Calculated properties

Formula, Space group, Theory, Remark, ΔEf [eV per atom]
Sc2TlSe, R3m, RPA@r2SCAN, -, -0.97
lead magnesium selenide (Pb₅MgSe₆), "C2/m, No. 12", PET-OMat-S (machine-learned potential), -, -0.65
rock salt yttrium monosulfide, "Fm3̄m, No. 225", DFT-r2SCAN, -, -2.29
silver sodium indium telluride (AgNaIn₂Te₄), "I4̄2m, No. 121", MS2, doubtful: it includes the strain energy of another functional's geometry, -0.39
titanium vanadium platinum selenide (TiVPt₂Se₈), "P2/m, No. 10", GAM, doubtful: it includes the strain energy of another functional's geometry, -0.21
intermetallic NbIr₂Ni, "Cmcm, No. 63", MACE-MPA-0 (machine-learned potential), -, -0.47
ScRu₂GeSi, "I4mm, No. 107", RPA@r2SCAN, doubtful: it includes the strain energy of another functional's geometry, -0.62
intermetallic FePd₂Al₃, "P4/mmm, No. 123", MACE-MPA-0 (machine-learned potential), -, -0.71
intermetallic Ag₂Cu₃, "I4/mmm, No. 139", BEEF-vdW, -, 0.09
intermetallic IrCo₄Al₅, "P4/mmm, No. 123", PET-OMat-S (machine-learned potential), -, -0.67
BaZnSi, P63/mmc, DFT-PBEsol, -, -0.40
intermetallic W₅Nb, "P4/mmm, No. 123", DFT-HSE06, doubtful: it includes the strain energy of another functional's geometry, -0.04
GaB₂Sb₃, "Imm2, No. 44", DFT-r2SCAN, -, 0.24
intermetallic YCuPb, "P6₃/mmc, No. 194", SevenNet-0 (machine-learned potential), -, -0.37
tungsten carbide (W₃C₂), "Cmcm, No. 63", DFT-r2SCAN, -, 0.10
strontium silver germanide (SrAgGe₃), "I4mm, No. 107", DFT-PBEsol, -, -0.34